We ran r2SCAN meta-GGA on tetragonal Mo5Si3 (pentamolybdenum trisilicide) in I4/mcm (W5Si3-type, (110)[1-11] shear, other stress components relaxed) and found that its shear component of the Cauchy stress at an imposed shear strain of 21% is 18.8 GPa, its shear component of the Cauchy stress at an imposed shear strain of 24.5% is 19.4 GPa and its shear component of the Cauchy stress at an imposed shear strain of 26.2% is 19.0 GPa.

When the aqueous-phase hydrolysis of the In-P linkage by water in the In(OH)2(H2O)-PH2 cluster representing InP (hydrolytic cleavage in neat water with 6 additional explicit waters) is calculated with r2SCAN-D4/SMD//B3LYP-D4 (remark: this method missed its lab check; in ωB97M-V/SMD it lies below a neighboring minimum, so is no barrier from that side; includes the metal's uptake of water; the metal may hold too few waters), the Gibbs energy of the In–P cleavage transition state (TS2) at 25 °C measured from the reactants at infinite separation is 7.1 kJ/mol.

We ran HSE06 hybrid DFT on the point defect Tc(C) in diamond (carbon) (charge 0, spin 1/2, about D2d symmetry, nucleus: C with 4 C at 1.51 to 1.56 Å, 2.57 Å from the atom with the most spin, mean of 4 alike) and found that its ¹³C hyperfine tensor eigenvalue with the smallest absolute value is 34.8 MHz, its middle principal component of the carbon-13 HFC tensor (ordered by magnitude) is 35.0 MHz, its largest-magnitude principal value of the ¹³C hyperfine tensor is 43.7 MHz and its core contribution to A_iso(¹³C) is -1.94 MHz.

When the H interstitial near the SiO2/4H-SiC(11-20) interface (on the a-SiO2 side, 2.2 Å from interface 1, bonds to O: 1 at charge +1, 1 at charge -1) is calculated with HISS (remark: one site in one model; a metastable level in HSE06; the defect moves or rebonds away from this site; the H stays a proton, with its electrons on the stack's own atoms; its depth differs with its charge; the same calculation in HSE06 missed its lab check), the Et − Ev (0/-1), 4H-SiC is 2.43 eV.

We ran DD-r2SCAN on the point defect Al(C) in 4H-silicon carbide (quasi-cubic C site, spin moment 1 μB in charge state +4 and 2 μB in charge state +3) (remark: it has rearranged away from the named sites; the spin is unsure; one vibration describes it poorly; such values missed their lab check) and found that its dimensionless Huang–Rhys coupling constant S for the defect relaxing in charge state +4 from its charge +3 geometry is 23, its energy of the effective phonon mode at charge +4, 1D configuration coordinate for the +4/+3 transition is 33 meV, its dimensionless Huang–Rhys coupling constant S for the defect relaxing in charge state +3 from its charge +4 geometry is 30, its energy of the effective phonon mode at charge +3, 1D configuration coordinate for the +4/+3 transition is 33 meV and its FWHM at 0 K of the luminescence from electron capture by a centre of charge +4 is 0.26 eV.

When a Zn atom (neighbours O at 1.93, 1.93, 2.05 and 2.25 Å; nearest metal Ga at 3.03 Å; 3.75 Å from the defect) at interstitial H (charge +1; as a hydroxyl; nearest metals Ga at 2.5 Å, Ga at 2.6 Å, Ga at 2.7 Å, Zn at 2.9 Å and Ga at 2.9 Å) in amorphous Ga-Zn-O with Ga:Zn = 2:1 is calculated with r2SCAN ΔSCF (remark: not checked against measurements; a learned potential made the glass; includes a lasting rearrangement of the glass; without the cell's charged background, about 0.2 eV higher per unit of positive charge), the Zn 2p core-level shift (CLS) from the mean Zn binding energy in the pristine film is 0.28 eV.

We ran r2SCAN-D4//ωB97X-D3(BJ) on the reactant complex of the gas-phase protolysis ScCp3 + CH3OH → Sc(CH3O)Cp2 + CpH (singlet) (remark: not checked against measurements) and found that its relative enthalpy at 298 K (vs. separated reactants) is -63.2 kJ/mol.

When the band of the Hf-Cl stretch of Cl bonded to Hf (mixed with the Hf-O stretch of OH bonded to Hf and Sn; one mode per cell) at the reacting site after the step Sn-O-H* + HfCl4 → Sn-O-HfCl3* + HCl (earlier: SnCl4 binds at O-H and loses Cl as HCl, then H2O replaces the grafted group's Cl with OH, releasing HCl (three times)) on α-cristobalite SiO2(101) slab bearing 4.9 single silanols (≡Si-OH) per square nanometer of surface (1.6 nm² surface cell) is calculated with r2SCAN+rVV10 (remark: such values missed their lab check in r2SCAN+rVV10; the product may have lower forms; less sure, as it couples to atoms that were held), the wave number (harmonic) is 393 cm-1 and the harmonic frequency ω of the deuterated analog (D for H) is 391 cm-1.

We ran a mean-field microkinetic model on rev-vdW-DF2 (worse than guessing on published processes) on thermal ALD of CuAl on Al/Cu-terminated η2-CuAl(001) (axes b < c < a) from Cu(hfac)(cod), then AlH3(N(CH3)3) (doses: 10 Pa for 2 s then 100 Pa for 10 s, with 5 s purges, cod: 1,5-cyclooctadiene, hfac: hexafluoroacetylacetonate) (remark: this model missed its lab check; the precursor already loosens a ligand as it lands; the model has no sink for the precursor's carbon, so any that stays limits growth; some by-products' volatility is assumed; saturation is unsure, as dense layers rebuild the surface; the cycles deposit an excess of the co-reactant's metal, with solid Al2O3 favoured; the co-reactant alone keeps depositing its own metal) and found that its net areal density of Al atoms added per cycle at 100 °C is 390 atoms/nm², its net areal density of Cu atoms added per cycle at 100 °C is 0.00 atoms/nm², its net areal density of Al atoms added per cycle at 200 °C is 84000 atoms/nm² and its net areal density of Cu atoms added per cycle at 200 °C is 0.00 atoms/nm².

When an antipolar o-HfO2 (210) film (Pbca, freestanding, 8 cation layers thick) (3 adsorbed H2O per face per 73 Å² surface unit cell, indices based on a 10.0 × 5.2 × 5.0 Å unit cell) is calculated with r2SCAN+rVV10 (remark: not checked against measurements), the layer-averaged bond length for cation layer 1 (layer 1 outermost, both faces averaged) is 2.089 angstrom, the layer-averaged bond length for cation layer 2 (layer 1 outermost, both faces averaged) is 2.131 angstrom, the layer-averaged bond length for cation layer 3 (layer 1 outermost, both faces averaged) is 2.129 angstrom and the layer-averaged bond length for cation layer 4 (layer 1 outermost, both faces averaged) is 2.133 angstrom.

We ran harmonic transition-state theory on RPBE//rev-vdW-DF2 on the elementary step Co(CH2CHCH2)(CO)3* → Co(CH2CHCH)(CO)3* + H* on CoSi(100) (Co/Si termination) precovered with 15.4 H nm⁻² (supercell area of 1.56 nm²) (remark: an adsorbed state may be short-lived; may be too fast, as any rise to the separated fragments isn't counted; the reactant is unbound in this method, so this means little) and found that its log10 of the forward rate constant in s⁻¹ at 200 °C is 6.7, its log10 of the forward rate constant in s⁻¹ at 300 °C is 7.9 and its log10 of the forward rate constant in s⁻¹ at 400 °C is 8.7.

When one Ne atom in amorphous SnO2 network (most stable location in one simulation box, center-to-nearest-atom distance in undisturbed glass: 1.49 Å, shortest contact: Ne···O 2.38 Å) is calculated with r2SCAN on r2SCAN+rVV10 geometries (remark: not checked against measurements; a learned potential made the glass; bonds of the glass change), the energy of solution from the gas phase (negative if energetically favourable) is 0.68 eV.

We ran TASK on Ga_Si near the Si3N4/Al0.25Ga0.75N heterointerface on the polar faces (d = 1.7 Å into a-Si3N4 from the metal-polar (0001) Al0.25Ga0.75N interface (#1), 4 N nearest neighbours) (remark: one site in one model; one charge is only metastable; the glass itself may hold the carrier; the same calculation in HSE06 missed its lab check) and found that its trap energy ET − EV for the 0/-1 transition, with respect to the Al0.25Ga0.75N valence band is 0.33 eV.

We ran DFT-LDA on P21/c ZrO2 with 6.25% of the cations replaced by La, charge-balanced by O vacancies at 1.56% site concentration (polar-phase (001) in-plane lattice, ε∥ = +1%, this phase in its lowest-energy epitaxial orientation, single quasirandom Zr30La2O63 supercell) (remark: not checked against measurements) and found that its total energy relative to the ferroelectric orthorhombic (Pca2_1) film is -16.7 meV per formula unit.

We ran transition-state theory on r2SCAN on r2SCAN+rVV10 geometries on one He atom in amorphous SiOₓ with x = 1.5 (modelled as Si44O66) (remark: not checked against measurements; the glass is a bond-switching model; uncertain by an order of magnitude or more; a real film may be far more permeable) and found that its log10 permeability in mol/(m s Pa) at 25 °C (dilute-gas limit, median of 5 cells) is -17.2, its log10 permeability in mol/(m s Pa) at 200 °C (dilute-gas limit, median of 5 cells) is -15.7, its log10 permeability in mol/(m s Pa) at 400 °C (dilute-gas limit, median of 5 cells) is -14.9 and its log10 permeability in mol/(m s Pa) at 900 °C (dilute-gas limit, median of 5 cells) is -14.1.

We ran r2SCAN on HSE06 geometries on the (B(Al) + Sc(Al)) complex in wurtzite aluminum nitride in P63mc (charge +1, spin 1/2, about Cs symmetry, nucleus: N with 3 Al at 1.89 to 1.93 Å, with the most spin) (remark: in a test radical the isotropic part was over 25% off the all-electron value) and found that its isotropic ¹⁴N hfcc is 47.6 MHz and its dipolar hyperfine coupling T of ¹⁴N (A∥ = A_iso + 2T) is 36.2 MHz.

When the band of the skeletal bend at CH bonded to two C (mixed with the C-C stretch of CH bonded to two C; the highest in wavenumber of 3 such; 2 modes per cell) at the reacting site after the step N-H* + SiPh(OMe)3 → N-SiPh(OMe)2* + MeOH on (0001)-oriented β-Si3N4 with 6.0 NH2 and 6.0 NH surface species per nm² (1.5 nm² surface cell) is calculated with DFT (PBEsol) (remark: not checked against measurements; the product may have lower forms), the IR band intensity per simulation cell (electric field along the surface normal) is 1.6 km/mol.

We ran r2SCAN meta-GGA on vacancy-mediated Cd diffusion in trigonal Nb2N (diniobium nitride) in P-31m (on the Nb sublattice, in a pair with one Nb vacancy) (remark: this method missed its lab check) and found that its activation energy of diffusion at a fixed vacancy concentration is 3.06 eV.

When one triplet O2 molecule in amorphous Zr2Al2O7 (at one cell's lowest site, centred 1.73 Å from the nearest atom of the undisturbed glass, closest contact O to O 2.46 Å, at rest) is calculated with r2SCAN+rVV10 (remark: a learned potential made the glass; bonds of the glass change; the search can miss sites where the gas takes an electron or reacts), the net molecular charge (Bader) is -0.20 e, the molecular spin population as a fraction of that of the isolated molecule is 0.89, the length of the intramolecular bond (r_intra) is 1.234 angstrom, the greatest distance moved by any atom of the glass is 0.93 angstrom and the deformation energy of the glass is 0.51 eV.

When the point defect B(i) in cubic Mo3Si (trimolybdenum silicide) in Pm-3n (energetically preferred site, B with 1 Si and 4 Mo neighbors) is calculated with r2SCAN meta-GGA, the Bader charge on B is -1.40 e and the QTAIM atomic basin volume of B is 9.9 Å3.

When adsorbed layer of F atoms on Ir(100) (supercell area of 1.19 nm²) is calculated with rev-vdW-DF2 (remark: a forced packing, past saturation), the mean reaction energy per adsorbate for forming the adlayer from F2(g), at 23.5 nm⁻² is -1.32 eV.

When the reaction Mo(PhEt)2* + O* → Mo(PhEt)* + cyclo[C(CH2CH3)(O)CHCHCHCHCH]* on Mo(110) (PhEt: ethylbenzene) is calculated with harmonic transition-state theory on rev-vdW-DF2 (remark: this method missed its lab check on barriers; an adsorbate's ring lies on the surface, and has nearly left its metal; the path may rise further; only an estimate, as no saddle converged), the log10 of the reverse rate constant in s⁻¹ at 300 °C, per site at unit coverages is -13.5.

When hexagonal MoS2 (molybdenum disulfide) in P63/mmc (2H structure, (0001)[1-100] shear strain applied, other strain components free to relax) is calculated with rev-vdW-DF2 (remark: not checked against measurements), the engineering shear strain at peak shear stress is 5.2 %.

When the ligand transfer F* + Zn(CH3)2 → CH3* + ZnF(CH3), which hands CH3 to a top In atom (originally bonded to 6 F) on InF3(01-12) facet (1.17 nm² supercell) is calculated with RPBE//r2SCAN+rVV10 (remark: r2SCAN+rVV10 missed its lab check on barriers; a barrierless path may exist; a lower path may exist; the product has a lower form; the saddle may be that of another motion), the overall activation barrier including product desorption (maximum energy increase from any state to a subsequent one) is 0.96 eV.

When the reaction Si-O + H2 → Si-H + H-O of one molecule with one Si-O bond in amorphous La2Si2O7 (at one 1.64 Å bond picked for a low product, with the attacked Si bonded to 4 O, and the leaving O to 1 Si and 2 La at angles of 96° and 108° to the bond) is calculated with r2SCAN+rVV10 (remark: not checked against measurements; a learned potential made the glass; other bonds change too; the search is unsure in glasses with a metal), the E(pre-reaction complex) − E(empty glass) − E(free molecule) is 0.20 eV.

We ran r2SCAN meta-GGA on vacancy-mediated Cd diffusion in tetragonal AlTiN2 in I41/amd (atomically ordered alloy, impurity substituting for nitrogen and paired with a vacant nitrogen site) (remark: not checked against measurements; activation energies built on it missed their lab check) and found that its activation energy for migration within the (001) plane is 3.82 eV and its upper bound on the barrier to 3D long-range migration, Em is 3.83 eV.

When the abstraction reaction YCl3 + SiCl3 → YCl2 + SiCl4 in the gas phase is calculated with transition-state theory with Eckart tunneling on ωB97M-V//ωB97X-D3(BJ) (remark: not checked against measurements; in ωB97M-V at 300 °C it's limited by the products' separation, so only an upper bound; overstated, as the saddle lies below the reactants), the log10 of the high-pressure-limit rate constant (cm³ molecule⁻¹ s⁻¹) at 100 °C is -17.9, the log10 of the high-pressure-limit rate constant (cm³ molecule⁻¹ s⁻¹) at 200 °C is -16.3, the log10 of the high-pressure-limit rate constant (cm³ molecule⁻¹ s⁻¹) at 300 °C is -15.2 and the log10 of the high-pressure-limit rate constant (cm³ molecule⁻¹ s⁻¹) at 400 °C is -14.4.

We ran HSE06-D3(BJ)//r2SCAN+rVV10 on the reaction Zr* + CO(g) → Zr(CO)* at a top Zr atom (originally bonded to 6 F) on ZrF4 in amorphous form (1.39 nm² supercell) (remark: not checked against measurements; one site of one small amorphous model) and found that its ligand-uptake reaction energy is -0.29 eV.

We ran r2SCAN+rVV10 on the band of the bend of CH bonded to two C and Ru (mixed with the C-C stretch of CH bonded to two C and Ru; the 4th highest in wavenumber of 7 such; 6 modes per cell) at the reacting site after the step RuCp2 → Ru(C5H5)* + C5H5* on Ru(0001), with a quarter layer of O in hcp hollows (2×2) (1.0 nm² surface cell) (remark: not checked against measurements; the product may have lower forms) and found that its IR band intensity per simulation cell (electric field along the surface normal) is 2.7 km/mol.

When vanadium (V, which isn't a vacancy) on Hf's site in HfSiO4 in I41/amd (charge -2, spin 3/2, about C2v symmetry, nucleus: Hf with 8 O at 2.06 to 2.31 Å, 3.44 Å from the atom with the most spin, mean of 2 alike) is calculated with HSE06 hybrid DFT (remark: hardly checked against measurements for such a metal; the isotropic part lacks core polarization), the isotropic hyperfine coupling constant of ¹⁷⁷Hf is 1.94 MHz and the axial part (A∥ − A_iso)/2 of the ¹⁷⁷Hf hyperfine tensor is 0.10 MHz.

When diffusion of Co atoms along the Σ5 (310) symmetric tilt grain boundary ([001] tilt axis) in bcc Nb is calculated with DFT (PBEsol) (remark: the same calculation in r2SCAN missed its lab check), the substitutional cobalt–niobium vacancy pair energy relative to the most stable cobalt state there is 0.62 eV.

When a substitutional nitrogen impurity (N_O) in amorphous In-Ga-Zn-O of composition In:Ga:Zn = 3:1:1 (charge +1, as N bonded to an O, with O bonded to Zn at 2.00 Å, In at 2.21 Å, In at 2.64 Å, and N bonded to Zn at 1.93 Å, In at 2.12 Å, In at 2.16 Å) is calculated with r2SCAN meta-GGA (remark: a learned potential made the glass), the O-N bond length is 1.517 angstrom, the highest harmonic vibrational frequency of the defect atoms (host fixed) is 781 cm-1, the Bader effective charge of that O is -0.88 e and the Bader effective charge of that N is -0.88 e.